Simulation summary

1. gas-phase reaction BF3(PMe3) → BF3 + PMe3: a collision-limit estimate on ωB97M-V//PBE0-D3(BJ) (remark: not checked against measurements) common logarithm of an upper bound on the high-pressure-limit rate constant in s⁻¹ at 200 °C 11.0, common logarithm of an upper bound on the high-pressure-limit rate constant in s⁻¹ at 300 °C 12.2, common logarithm of an upper bound on the high-pressure-limit rate constant in s⁻¹ at 400 °C 13.0
2. the gas-phase reaction Bi(OiPr)3 → Bi(OiPr)2 + OiPr: a collision-limit estimate on PBE0-D3(BJ) (remark: not checked against measurements) common logarithm of an upper bound on the high-pressure-limit rate constant in s⁻¹ at 200 °C -8.7, common logarithm of an upper bound on the high-pressure-limit rate constant in s⁻¹ at 300 °C -3.5, common logarithm of an upper bound on the high-pressure-limit rate constant in s⁻¹ at 400 °C 0.1
3. gas-phase reaction Ir(hfac)3 → Ir(hfac)2 + hfac, hfac: hexafluoroacetylacetonato: a collision-limit estimate on r2SCAN-D4//PBE0-D3(BJ) (remark: not checked against measurements) common logarithm of an upper bound on the high-pressure-limit rate constant in s⁻¹ at 200 °C -15.3, common logarithm of an upper bound on the high-pressure-limit rate constant in s⁻¹ at 300 °C -8.7, common logarithm of an upper bound on the high-pressure-limit rate constant in s⁻¹ at 400 °C -4.1
4. gas-phase reaction ZrCl3(NEt2) → ZrCl3 + NEt2: a collision-limit estimate on PBE0-D3(BJ) (remark: not checked against measurements) common logarithm of an upper bound on the high-pressure-limit rate constant in s⁻¹ at 200 °C -21.1, common logarithm of an upper bound on the high-pressure-limit rate constant in s⁻¹ at 300 °C -14.1, common logarithm of an upper bound on the high-pressure-limit rate constant in s⁻¹ at 400 °C -9.2
5. gas-phase reaction SiMe3Et → SiMe2Et + Me: a collision-limit estimate on PBE0-D3(BJ) (remark: not checked against measurements) common logarithm of an upper bound on the high-pressure-limit rate constant in s⁻¹ at 200 °C -22.1, common logarithm of an upper bound on the high-pressure-limit rate constant in s⁻¹ at 300 °C -15.0, common logarithm of an upper bound on the high-pressure-limit rate constant in s⁻¹ at 400 °C -10.0
6. gas-phase reaction Sb(NEt2)3 → Sb(NEt2)2 + NEt2: a collision-limit estimate on ωB97M-V//PBE0-D3(BJ) (remark: not checked against measurements) common logarithm of an upper bound on the high-pressure-limit rate constant in s⁻¹ at 200 °C -3.9, common logarithm of an upper bound on the high-pressure-limit rate constant in s⁻¹ at 300 °C 0.4, common logarithm of an upper bound on the high-pressure-limit rate constant in s⁻¹ at 400 °C 3.5
7. the gas-phase reaction ScCl2(OEt) → ScCl2 + OEt: a collision-limit estimate on CCSD(T)//PBE0-D3(BJ) (remark: not checked against measurements) common logarithm of an upper bound on the high-pressure-limit rate constant in s⁻¹ at 200 °C -37.3, common logarithm of an upper bound on the high-pressure-limit rate constant in s⁻¹ at 300 °C -27.5, common logarithm of an upper bound on the high-pressure-limit rate constant in s⁻¹ at 400 °C -20.6
8. gas-phase reaction MnCp(CO)2(thf) → MnCp(CO)(thf) + CO, thf: tetrahydrofuran: a collision-limit estimate on PBE0-D3(BJ) (remark: not checked against measurements; a ground state's spin is unsure) common logarithm of an upper bound on the high-pressure-limit rate constant in s⁻¹ at 200 °C 6.4, common logarithm of an upper bound on the high-pressure-limit rate constant in s⁻¹ at 300 °C 8.9, common logarithm of an upper bound on the high-pressure-limit rate constant in s⁻¹ at 400 °C 10.6
9. gas-phase reaction LaCp2(OSiMe3) → LaCp2 + OSiMe3: a collision-limit estimate on r2SCAN-D4//PBE0-D3(BJ) (remark: not checked against measurements) common logarithm of an upper bound on the high-pressure-limit rate constant in s⁻¹ at 200 °C -39.5, common logarithm of an upper bound on the high-pressure-limit rate constant in s⁻¹ at 300 °C -29.4, common logarithm of an upper bound on the high-pressure-limit rate constant in s⁻¹ at 400 °C -22.3
10. gas-phase reaction InMe2(OAc) → InMe2 + OAc: a collision-limit estimate on ωB97M(2)//PBE0-D3(BJ) (remark: not checked against measurements) common logarithm of an upper bound on the high-pressure-limit rate constant in s⁻¹ at 200 °C -30.8, common logarithm of an upper bound on the high-pressure-limit rate constant in s⁻¹ at 300 °C -22.0, common logarithm of an upper bound on the high-pressure-limit rate constant in s⁻¹ at 400 °C -15.9
11. gas-phase reaction Hf(SiH3)4 → Hf(SiH3)3 + SiH3: a collision-limit estimate on PBE0-D3(BJ) (remark: not checked against measurements) common logarithm of an upper bound on the high-pressure-limit rate constant in s⁻¹ at 200 °C -9.0, common logarithm of an upper bound on the high-pressure-limit rate constant in s⁻¹ at 300 °C -4.2, common logarithm of an upper bound on the high-pressure-limit rate constant in s⁻¹ at 400 °C -0.9
12. gas-phase reaction Ge(OAc)2 → Ge(OAc) + OAc: a collision-limit estimate on r2SCAN-D4//PBE0-D3(BJ) (remark: not checked against measurements) common logarithm of an upper bound on the high-pressure-limit rate constant in s⁻¹ at 200 °C -21.5, common logarithm of an upper bound on the high-pressure-limit rate constant in s⁻¹ at 300 °C -14.3, common logarithm of an upper bound on the high-pressure-limit rate constant in s⁻¹ at 400 °C -9.2
13. the gas-phase reaction PH2(OH) → PH2 + OH: a collision-limit estimate on r2SCAN-D4//PBE0-D3(BJ) (remark: not checked against measurements) common logarithm of an upper bound on the high-pressure-limit rate constant in s⁻¹ at 200 °C -21.3, common logarithm of an upper bound on the high-pressure-limit rate constant in s⁻¹ at 300 °C -14.5, common logarithm of an upper bound on the high-pressure-limit rate constant in s⁻¹ at 400 °C -9.7
14. gas-phase reaction ZnHI → ZnH + I: a collision-limit estimate on CCSD(T)//PBE0-D3(BJ) (remark: not checked against measurements) common logarithm of an upper bound on the high-pressure-limit rate constant in s⁻¹ at 200 °C -21.4, common logarithm of an upper bound on the high-pressure-limit rate constant in s⁻¹ at 300 °C -14.9, common logarithm of an upper bound on the high-pressure-limit rate constant in s⁻¹ at 400 °C -10.4
15. gas-phase reaction Mo(NtBu)2(OH)2 → Mo(NtBu)2(OH) + OH: a collision-limit estimate on CCSD(T)//PBE0-D3(BJ) (remark: not checked against measurements) common logarithm of an upper bound on the high-pressure-limit rate constant in s⁻¹ at 200 °C -27.6, common logarithm of an upper bound on the high-pressure-limit rate constant in s⁻¹ at 300 °C -19.5, common logarithm of an upper bound on the high-pressure-limit rate constant in s⁻¹ at 400 °C -13.8
16. gas-phase reaction ScCl2(OiPr) → ScCl2 + OiPr: a collision-limit estimate on CCSD(T)//PBE0-D3(BJ) (remark: not checked against measurements) common logarithm of an upper bound on the high-pressure-limit rate constant in s⁻¹ at 200 °C -38.4, common logarithm of an upper bound on the high-pressure-limit rate constant in s⁻¹ at 300 °C -28.4, common logarithm of an upper bound on the high-pressure-limit rate constant in s⁻¹ at 400 °C -21.5
17. gas-phase reaction Zr(SiCl3)Cl3 → ZrCl3 + SiCl3: a collision-limit estimate on r2SCAN-D4//PBE0-D3(BJ) (remark: not checked against measurements) common logarithm of an upper bound on the high-pressure-limit rate constant in s⁻¹ at 200 °C -5.3, common logarithm of an upper bound on the high-pressure-limit rate constant in s⁻¹ at 300 °C -1.0, common logarithm of an upper bound on the high-pressure-limit rate constant in s⁻¹ at 400 °C 2.1
18. the gas-phase reaction ZnCl(SMe) → ZnCl + SMe: a collision-limit estimate on r2SCAN-D4//PBE0-D3(BJ) (remark: not checked against measurements) common logarithm of an upper bound on the high-pressure-limit rate constant in s⁻¹ at 200 °C -16.6, common logarithm of an upper bound on the high-pressure-limit rate constant in s⁻¹ at 300 °C -10.6, common logarithm of an upper bound on the high-pressure-limit rate constant in s⁻¹ at 400 °C -6.4
19. gas-phase reaction InH2(NEtMe) → InH(NEtMe) + H: a collision-limit estimate on ωB97M(2)//PBE0-D3(BJ) (remark: not checked against measurements) common logarithm of an upper bound on the high-pressure-limit rate constant in s⁻¹ at 200 °C -16.5, common logarithm of an upper bound on the high-pressure-limit rate constant in s⁻¹ at 300 °C -10.7, common logarithm of an upper bound on the high-pressure-limit rate constant in s⁻¹ at 400 °C -6.6
20. gas-phase reaction GaHI2 → GaHI + I: a collision-limit estimate on ωB97M(2)//PBE0-D3(BJ) (remark: not checked against measurements) common logarithm of an upper bound on the high-pressure-limit rate constant in s⁻¹ at 200 °C -16.1, common logarithm of an upper bound on the high-pressure-limit rate constant in s⁻¹ at 300 °C -10.4, common logarithm of an upper bound on the high-pressure-limit rate constant in s⁻¹ at 400 °C -6.3
21. gas-phase reaction W(NtBu)2(OEt)2 → W(NtBu)2(OEt) + OEt: a collision-limit estimate on ωB97M-V//PBE0-D3(BJ) (remark: not checked against measurements) common logarithm of an upper bound on the high-pressure-limit rate constant in s⁻¹ at 200 °C -24.0, common logarithm of an upper bound on the high-pressure-limit rate constant in s⁻¹ at 300 °C -16.0, common logarithm of an upper bound on the high-pressure-limit rate constant in s⁻¹ at 400 °C -10.4
22. gas-phase reaction SnCl2(PMe3) → SnCl2 + PMe3: a collision-limit estimate on PBE0-D3(BJ) (remark: not checked against measurements) common logarithm of an upper bound on the high-pressure-limit rate constant in s⁻¹ at 200 °C 5.2, common logarithm of an upper bound on the high-pressure-limit rate constant in s⁻¹ at 300 °C 7.5, common logarithm of an upper bound on the high-pressure-limit rate constant in s⁻¹ at 400 °C 9.0
23. gas-phase reaction SiH3(NSi2H6) → SiH2(NSi2H6) + H, NSi2H6: disilylamido: a collision-limit estimate on CCSD(T)//PBE0-D3(BJ) (remark: not checked against measurements) common logarithm of an upper bound on the high-pressure-limit rate constant in s⁻¹ at 200 °C -24.7, common logarithm of an upper bound on the high-pressure-limit rate constant in s⁻¹ at 300 °C -17.3, common logarithm of an upper bound on the high-pressure-limit rate constant in s⁻¹ at 400 °C -12.1
24. the gas-phase reaction WOF4(NCMe) → WOF4 + MeCN, NCMe: acetonitrile: a collision-limit estimate on PBE0-D3(BJ) (remark: not checked against measurements) common logarithm of an upper bound on the high-pressure-limit rate constant in s⁻¹ at 200 °C 8.6, common logarithm of an upper bound on the high-pressure-limit rate constant in s⁻¹ at 300 °C 10.0, common logarithm of an upper bound on the high-pressure-limit rate constant in s⁻¹ at 400 °C 10.9
25. gas-phase reaction PMe2(OSiMe3) → PMe2 + OSiMe3: a collision-limit estimate on r2SCAN-D4//PBE0-D3(BJ) (remark: not checked against measurements) common logarithm of an upper bound on the high-pressure-limit rate constant in s⁻¹ at 200 °C -23.2, common logarithm of an upper bound on the high-pressure-limit rate constant in s⁻¹ at 300 °C -15.7, common logarithm of an upper bound on the high-pressure-limit rate constant in s⁻¹ at 400 °C -10.4
26. gas-phase reaction Zn(NMe2)(OH) → Zn(OH) + NMe2: a collision-limit estimate on CCSD(T)//PBE0-D3(BJ) (remark: not checked against measurements) common logarithm of an upper bound on the high-pressure-limit rate constant in s⁻¹ at 200 °C -14.6, common logarithm of an upper bound on the high-pressure-limit rate constant in s⁻¹ at 300 °C -8.8, common logarithm of an upper bound on the high-pressure-limit rate constant in s⁻¹ at 400 °C -4.8
27. gas-phase reaction InCl(OH)2 → InCl(OH) + OH: a collision-limit estimate on PBE0-D3(BJ) (remark: not checked against measurements) common logarithm of an upper bound on the high-pressure-limit rate constant in s⁻¹ at 200 °C -18.0, common logarithm of an upper bound on the high-pressure-limit rate constant in s⁻¹ at 300 °C -11.7, common logarithm of an upper bound on the high-pressure-limit rate constant in s⁻¹ at 400 °C -7.3
28. the gas-phase reaction Zn(acac)2(NMe3) → Zn(acac)2 + NMe3, acac: acetylacetonato: a collision-limit estimate on r2SCAN-D4//PBE0-D3(BJ) (remark: not checked against measurements; at the collision or kT/h limit) common logarithm of an upper bound on the high-pressure-limit rate constant in s⁻¹ at 300 °C 13.1
29. the gas-phase reaction SiH2(thf) → SiH2 + THF, thf: tetrahydrofuran: a collision-limit estimate on CCSD(T)//PBE0-D3(BJ) (remark: not checked against measurements) common logarithm of an upper bound on the high-pressure-limit rate constant in s⁻¹ at 200 °C 7.6, common logarithm of an upper bound on the high-pressure-limit rate constant in s⁻¹ at 300 °C 9.3, common logarithm of an upper bound on the high-pressure-limit rate constant in s⁻¹ at 400 °C 10.5
30. gas-phase reaction NbBr3 → NbBr2 + Br: a collision-limit estimate on ωB97M(2)//PBE0-D3(BJ) (remark: not checked against measurements) common logarithm of an upper bound on the high-pressure-limit rate constant in s⁻¹ at 200 °C -22.9, common logarithm of an upper bound on the high-pressure-limit rate constant in s⁻¹ at 300 °C -16.1, common logarithm of an upper bound on the high-pressure-limit rate constant in s⁻¹ at 400 °C -11.3
31. gas-phase reaction Ag(dmae) → Ag + dmae, dmae: 2-dimethylaminoethoxo: a collision-limit estimate on CCSD(T)//PBE0-D3(BJ) (remark: not checked against measurements) common logarithm of an upper bound on the high-pressure-limit rate constant in s⁻¹ at 200 °C -8.6, common logarithm of an upper bound on the high-pressure-limit rate constant in s⁻¹ at 300 °C -4.1, common logarithm of an upper bound on the high-pressure-limit rate constant in s⁻¹ at 400 °C -1.0
32. gas-phase reaction BiMe → Bi + Me: a collision-limit estimate on ωB97M(2)//PBE0-D3(BJ) (remark: not checked against measurements) common logarithm of an upper bound on the high-pressure-limit rate constant in s⁻¹ at 200 °C -3.0, common logarithm of an upper bound on the high-pressure-limit rate constant in s⁻¹ at 300 °C 0.3, common logarithm of an upper bound on the high-pressure-limit rate constant in s⁻¹ at 400 °C 2.6